Computed values

crystal  symmetry  method  average volume per atom [Å3/atom]
LaAg4  Cmcm  PBEsol  21.9